Relaxed structures from a DFT study of S on As's site next to a vacancy of In in InGaAs2 (P-4m2)

They can include metastable forms and reference structures, such as a clean host or a free molecule. Learned potentials proposed many of the starting structures, and made any amorphous part.

A periodic cell (As127Ga64In63S, charge -1, net moment 1 μB), relaxed in r2SCAN:
255
Lattice="-16.6121 0 11.8449 16.6121 0 11.8449 0 16.6121 -11.8449" pbc="T T T"
As -0.019 14.535 -10.252
Ga 2.061 14.539 -8.899
As -2.086 16.605 -7.527
In -4.143 12.459 -5.9
In -0.006 12.459 -5.93
In -4.167 16.604 -5.932
In 8.296 16.576 -5.902
As 0.001 6.23 -4.327
As -4.148 10.376 -4.309
As -0.002 10.382 -4.327
As 4.143 10.398 -4.344
As -8.304 14.54 -4.313
As -4.148 14.542 -4.309
As -0.002 14.536 -4.327
As 4.143 14.52 -4.344
As 8.312 14.502 -4.299
Ga -6.229 10.376 -2.952
Ga -2.072 10.377 -2.954
Ga 2.077 10.382 -2.972
Ga 6.21 10.46 -2.982
Ga -10.38 14.544 -2.953
Ga -6.229 14.542 -2.952
Ga -2.072 14.541 -2.954
Ga 2.077 14.536 -2.972
Ga 6.21 14.458 -2.982
S 6.241 12.459 -1.666
As -2.069 8.299 -1.594
As 2.089 8.31 -1.601
As -6.222 12.459 -1.592
As -2.054 12.459 -1.594
As 2.117 12.459 -1.612
As 6.251 16.529 -1.59
As 2.089 16.608 -1.601
As 10.373 16.55 -1.606
As 10.02 12.459 -1.413
In 4.236 12.459 -0.06
In 12.27 12.459 -0.097
In -0.001 4.152 -0.003
In 4.157 4.167 -0.001
In -4.149 8.299 0.004
In 0.013 8.304 -0.001
In 4.172 8.326 -0.002
In 8.327 8.551 0.034
In -8.306 12.459 0.001
In -4.138 12.459 0.001
In 0.035 12.459 -0.004
In 8.327 16.367 0.034
In 4.172 16.592 -0.002
In 12.435 16.577 0.007
As 8.318 10.746 1.52
As 8.318 14.172 1.52
As -4.159 2.059 1.596
As -0.006 2.076 1.599
As 4.153 2.086 1.597
As -8.305 6.179 1.591
As -4.155 6.222 1.603
As 0.006 6.228 1.601
As 4.163 6.245 1.596
As 8.308 6.357 1.571
As -12.467 10.379 1.591
As -8.304 10.369 1.592
As -4.145 10.38 1.598
As 0.022 10.383 1.594
As 4.219 10.407 1.585
As 12.432 10.424 1.591
As -12.467 14.539 1.591
As -8.304 14.549 1.592
As -4.145 14.539 1.598
As 0.022 14.535 1.594
As 4.22 14.511 1.585
As 12.432 14.494 1.591
Ga -10.386 10.378 2.949
Ga 2.119 10.402 2.935
Ga 6.332 10.428 2.94
Ga 10.324 10.431 2.93
Ga 14.502 10.392 2.943
Ga -10.386 14.541 2.949
Ga 2.119 14.516 2.935
Ga 6.332 14.49 2.94
Ga 10.324 14.488 2.929
Ga 14.502 14.526 2.943
Ga -2.087 2.073 2.962
Ga 2.074 2.08 2.959
Ga 6.233 2.091 2.959
Ga -6.236 6.221 2.967
Ga -2.075 6.231 2.964
Ga 2.088 6.237 2.96
Ga 6.249 6.263 2.956
Ga 10.37 6.262 2.956
Ga -6.226 10.381 2.961
Ga -2.061 10.383 2.956
Ga -6.226 14.537 2.961
Ga -2.061 14.535 2.956
As 2.073 -0.001 4.32
As -6.236 4.136 4.318
As -2.08 4.153 4.326
As 2.082 4.156 4.326
As 6.238 4.172 4.316
As -10.376 8.301 4.316
As -6.239 8.307 4.33
As -2.077 8.309 4.325
As 2.094 8.322 4.31
As 6.244 8.336 4.313
As 10.371 8.338 4.31
As -14.55 12.459 4.304
As -10.381 12.459 4.304
As -6.226 12.459 4.32
As -2.069 12.459 4.315
As 2.091 12.459 4.323
As 14.53 12.459 4.324
As -2.077 16.609 4.325
As 2.094 16.596 4.31
As 6.244 16.582 4.313
As 10.371 16.58 4.31
As 6.219 12.459 4.364
As 10.404 12.459 4.362
In -8.303 0.001 5.923
In -0.009 0 5.915
In 4.158 -0.002 5.913
In 8.306 4.142 5.927
In 12.45 4.148 5.924
In -12.448 4.155 5.923
In -8.306 4.164 5.927
In -4.162 4.158 5.924
In 0 4.157 5.921
In 4.164 4.151 5.923
In -12.454 8.308 5.913
In -8.316 8.342 5.943
In -4.158 8.324 5.93
In 0.011 8.317 5.912
In 4.169 8.316 5.916
In 8.31 8.305 5.923
In 12.445 8.314 5.913
In 16.603 8.306 5.915
In -12.47 12.459 5.886
In -8.311 12.459 5.915
In -4.143 12.459 5.922
In 0.006 12.459 5.916
In 4.152 12.459 5.947
In 8.313 12.459 5.931
In -4.158 16.595 5.93
In 0.011 16.601 5.912
In 4.169 16.602 5.916
As -12.454 2.075 7.518
As -8.304 2.084 7.524
As -4.157 2.075 7.517
As 0.001 2.076 7.518
As 4.164 2.066 7.523
As 8.309 2.057 7.522
As 12.45 2.066 7.523
As -12.448 6.24 7.523
As -8.303 6.249 7.522
As -4.162 6.24 7.523
As 0 6.237 7.515
As 4.159 6.231 7.518
As 8.308 6.222 7.524
As 12.455 6.231 7.517
As -8.3 10.416 7.546
As -4.171 10.396 7.527
As -0.003 10.386 7.521
As 4.15 10.377 7.537
As 8.308 10.379 7.532
As -4.171 14.522 7.527
As -0.003 14.532 7.521
As 4.15 14.541 7.537
Ga 6.242 2.018 8.893
Ga 10.377 2.032 8.904
Ga -10.379 2.101 8.887
Ga -6.23 2.093 8.889
Ga -2.078 2.081 8.881
Ga 2.081 2.072 8.88
Ga -14.531 6.234 8.88
Ga -2.082 6.244 8.883
Ga 2.077 6.23 8.879
Ga 6.233 6.206 8.887
Ga 10.382 6.213 8.889
Ga 14.534 6.225 8.881
Ga -10.37 6.289 8.893
Ga -6.235 6.274 8.904
Ga -2.093 10.4 8.877
Ga 2.068 10.381 8.889
Ga 6.232 10.374 8.892
Ga -2.093 14.518 8.877
Ga 2.068 14.537 8.889
Ga -6.218 10.531 8.966
Ga -6.218 14.387 8.966
As 6.234 4.113 10.245
As 10.382 4.128 10.247
As 14.533 4.146 10.243
As -14.533 4.156 10.243
As -10.378 4.193 10.245
As -6.23 4.178 10.247
As -2.079 4.16 10.243
As 2.079 4.15 10.243
As -2.094 8.318 10.245
As 2.068 8.302 10.249
As -6.239 8.368 10.239
As -2.094 16.601 10.245
As -10.383 0.018 10.25
As -6.227 0.013 10.252
As -2.069 0.007 10.251
As 6.229 8.288 10.25
As 10.385 8.293 10.252
As -10.361 8.389 10.255
As -2.145 12.459 10.258
As 2.048 12.459 10.252
As 6.224 12.459 10.252
In -12.464 0.009 11.843
In -8.305 0.031 11.849
In -4.149 0.007 11.849
In 0.012 0.002 11.844
In 16.594 -0.001 11.84
In 4.157 4.139 11.844
In 12.457 4.139 11.85
In -4.156 4.167 11.85
In -0.001 4.154 11.842
In -0.018 8.307 11.84
In 4.148 8.297 11.843
In 8.307 8.275 11.849
In -0.054 12.459 11.834
In 4.135 12.459 11.839
In 8.309 4.069 11.851
In -8.303 4.237 11.851
In -4.177 8.341 11.852
As 8.308 1.949 13.415
As -8.305 2.127 13.435
As -4.155 2.084 13.448
As 0.006 2.078 13.446
As 4.163 2.062 13.441
As -4.159 6.247 13.441
As -0.006 6.23 13.444
As 4.153 6.22 13.442
As -0.019 10.383 13.438
Ga 6.249 2.043 14.801
Ga 10.37 2.044 14.801
Ga -6.236 2.085 14.812
Ga -2.075 2.075 14.809
Ga 2.088 2.069 14.805
Ga -2.087 6.233 14.807
Ga 2.074 6.226 14.804
Ga 6.233 6.215 14.803
Ga 2.061 10.38 14.791
As -10.377 0.005 16.16
As -6.239 -0.001 16.175
As 2.082 4.15 16.171
As 6.238 4.135 16.16
As -6.236 4.17 16.162
As -2.08 4.153 16.171
As -2.086 8.314 16.163
As 2.073 8.307 16.165
In 0 4.149 17.766
As 0 2.069 19.36
Ga -2.082 2.062 20.727
Ga 2.077 2.076 20.724
As 2.068 0.005 22.094

A periodic cell (As127Ga64In63S, charge -2), relaxed in r2SCAN:
255
Lattice="-16.6121 0 11.8449 16.6121 0 11.8449 0 16.6121 -11.8449" pbc="T T T"
As -0.019 14.533 -10.249
Ga 2.062 14.536 -8.896
As -2.087 16.604 -7.528
As 2.075 16.609 -7.521
In -0.016 12.459 -5.934
In -4.174 16.608 -5.936
In 4.156 16.608 -5.922
In 8.296 16.576 -5.89
As -0.001 6.23 -4.326
As -4.154 10.384 -4.326
As -0.003 10.384 -4.327
As 4.147 10.396 -4.329
As -8.304 14.535 -4.329
As -4.154 14.534 -4.326
As -0.003 14.534 -4.327
As 4.147 14.523 -4.329
As 8.312 14.504 -4.286
Ga 2.078 6.236 -2.962
Ga -2.081 10.381 -2.964
Ga 2.074 10.384 -2.966
Ga 6.216 10.45 -2.958
Ga -10.376 14.542 -2.966
Ga -6.233 14.54 -2.965
Ga -2.081 14.537 -2.964
Ga 2.074 14.535 -2.966
Ga 6.216 14.469 -2.958
Ga 10.388 14.397 -2.852
S 6.241 12.459 -1.658
As -2.073 8.303 -1.597
As 2.086 8.309 -1.597
As -6.224 12.459 -1.599
As -2.057 12.459 -1.597
As 2.121 12.459 -1.603
As 6.27 16.546 -1.572
As 2.087 16.609 -1.597
As 10.353 16.569 -1.589
As 10.015 12.459 -1.4
In 12.263 12.459 -0.079
In -0.001 4.152 0.001
In 4.158 4.167 0.003
In -4.152 8.302 0.002
In 0.008 8.307 -0.001
In 4.177 8.327 -0.005
In -8.306 12.459 -0.002
In -4.143 12.459 -0.001
In 0.033 12.459 -0.005
In 4.244 12.459 -0.044
In 4.177 16.592 -0.005
In 12.429 16.577 0.004
In 16.598 16.608 -0.005
In 8.329 8.491 0.108
In 8.329 16.427 0.108
As 8.318 10.733 1.421
As 8.318 14.186 1.421
As -4.162 2.061 1.599
As -0.004 2.074 1.6
As 4.154 2.081 1.598
As -8.306 6.21 1.596
As -4.157 6.227 1.604
As 0.004 6.231 1.602
As 4.166 6.243 1.599
As 8.307 6.285 1.584
As -12.465 10.381 1.593
As -8.304 10.378 1.596
As -4.147 10.382 1.6
As 0.021 10.384 1.597
As 4.233 10.399 1.589
As 12.418 10.415 1.595
As -12.465 14.537 1.593
As -8.304 14.54 1.596
As -4.147 14.536 1.6
As 0.021 14.534 1.597
As 4.233 14.519 1.589
As 12.418 14.504 1.595
Ga 2.13 10.401 2.927
Ga 6.396 10.391 2.897
Ga 10.26 10.395 2.884
Ga 14.491 10.391 2.937
Ga 2.13 14.517 2.927
Ga 6.396 14.527 2.897
Ga 10.26 14.524 2.885
Ga 14.491 14.527 2.936
Ga -2.09 2.072 2.96
Ga 2.075 2.078 2.961
Ga 6.233 2.078 2.965
Ga -10.379 6.228 2.965
Ga -6.236 6.234 2.974
Ga -2.077 6.233 2.965
Ga 2.09 6.238 2.959
Ga 6.251 6.244 2.967
Ga 10.367 6.243 2.968
Ga -10.386 10.383 2.956
Ga -6.227 10.386 2.968
Ga -2.063 10.385 2.959
Ga -10.386 14.536 2.956
Ga -6.227 14.532 2.968
Ga -2.063 14.533 2.959
As -6.233 4.153 4.326
As -2.08 4.153 4.326
As 2.081 4.156 4.325
As 6.233 4.154 4.324
As -10.378 8.31 4.325
As -6.239 8.315 4.339
As -2.079 8.311 4.328
As 2.094 8.323 4.309
As 6.242 8.323 4.31
As 10.372 8.326 4.307
As -14.548 12.459 4.312
As -10.382 12.459 4.316
As -6.226 12.459 4.332
As -2.072 12.459 4.323
As 2.098 12.459 4.318
As 6.241 12.459 4.305
As 10.382 12.459 4.304
As 14.522 12.459 4.319
As -10.378 16.609 4.325
As -6.239 16.603 4.339
As -2.079 16.607 4.328
As 2.094 16.595 4.309
As 6.242 16.595 4.311
As 10.372 16.592 4.307
In -8.303 0.008 5.915
In -0.012 -0.001 5.915
In 4.161 4.147 5.928
In 8.306 4.138 5.932
In 12.454 4.145 5.929
In -12.451 4.159 5.928
In -8.306 4.168 5.932
In -4.159 4.161 5.929
In 0 4.157 5.921
In -12.456 8.311 5.923
In -4.157 8.327 5.94
In 0.013 8.319 5.912
In 4.175 8.312 5.912
In 8.309 8.298 5.915
In 12.439 8.31 5.909
In 16.6 8.307 5.915
In -12.469 12.459 5.903
In -8.311 12.459 5.931
In -4.144 12.459 5.939
In 0.015 12.459 5.912
In 4.19 12.459 5.908
In 8.313 12.459 5.897
In 12.431 12.459 5.906
In -4.157 16.592 5.94
In 0.013 16.6 5.912
In 4.175 16.606 5.912
In -8.317 8.343 5.955
As -12.456 2.075 7.519
As -8.305 2.084 7.525
As -4.156 2.074 7.519
As -0.001 2.076 7.519
As 4.161 2.066 7.529
As 8.309 2.059 7.53
As 12.453 2.067 7.528
As -12.452 6.24 7.529
As -8.303 6.247 7.53
As -4.159 6.239 7.528
As 0.002 6.238 7.516
As 4.157 6.231 7.519
As 8.308 6.222 7.525
As 12.457 6.232 7.519
As -4.176 10.393 7.542
As -0.002 10.388 7.521
As 4.156 10.385 7.521
As 8.308 10.383 7.515
As -4.176 14.525 7.542
As -0.002 14.531 7.521
As 4.156 14.533 7.521
As -8.301 10.415 7.559
Ga 6.24 2.014 8.902
Ga 10.38 2.03 8.912
Ga -14.534 2.077 8.881
Ga -10.379 2.101 8.888
Ga -6.23 2.092 8.89
Ga -2.08 2.082 8.883
Ga 2.078 2.07 8.883
Ga -2.079 6.245 8.885
Ga 2.079 6.229 8.881
Ga 6.233 6.206 8.888
Ga 10.382 6.214 8.89
Ga 14.532 6.225 8.883
Ga -10.372 6.292 8.902
Ga -6.232 6.276 8.912
Ga -2.091 10.401 8.882
Ga 2.077 10.385 8.879
Ga 6.236 10.376 8.879
Ga 10.379 10.378 8.88
Ga -2.091 14.517 8.882
Ga 2.077 14.533 8.879
Ga -6.225 10.521 8.993
As -10.382 0.013 10.246
As -6.229 0.007 10.247
As -2.073 0.003 10.248
As 6.233 4.119 10.247
As 10.382 4.135 10.249
As 14.533 4.147 10.247
As -14.534 4.156 10.246
As -10.379 4.187 10.247
As -6.23 4.171 10.249
As -2.079 4.159 10.247
As 2.079 4.151 10.246
As -2.092 8.317 10.248
As 2.071 8.306 10.246
As 6.23 8.293 10.246
As 10.384 8.299 10.247
As 2.05 12.459 10.249
As 6.225 12.459 10.245
As -2.092 16.601 10.248
As -6.259 8.349 10.256
As -10.342 8.373 10.273
As -2.151 12.459 10.266
In -12.462 0.005 11.841
In -8.306 0.014 11.848
In -4.152 0.004 11.847
In 0.008 -0.001 11.844
In 4.158 4.14 11.848
In -0.001 4.154 11.846
In -4.184 8.341 11.849
In -0.014 8.31 11.84
In 4.151 8.301 11.841
In 8.306 8.292 11.848
In -0.053 12.459 11.833
In 4.139 12.459 11.836
In 8.309 4.11 11.854
In 12.455 4.14 11.854
In -8.304 4.196 11.854
In -4.158 4.166 11.854
As 8.307 2.021 13.429
As -8.306 2.096 13.441
As -4.157 2.079 13.449
As 0.004 2.076 13.447
As 4.166 2.063 13.443
As -4.162 6.245 13.444
As -0.004 6.232 13.445
As 4.154 6.225 13.443
As -0.019 10.385 13.44
Ga -6.236 2.072 14.819
Ga -2.077 2.073 14.81
Ga 2.09 2.068 14.804
Ga 6.251 2.063 14.812
Ga 10.367 2.063 14.813
Ga -2.09 6.234 14.805
Ga 2.075 6.228 14.806
Ga 2.062 10.382 14.793
As 2.081 4.15 16.17
As -6.233 4.153 16.171
As -2.08 4.153 16.17
As 6.233 4.152 16.169
As -2.087 8.314 16.162
As 2.075 8.309 16.169
In 0 4.149 17.766
As 0.002 2.068 19.361
Ga -2.079 2.061 20.73
As 2.071 0 22.09
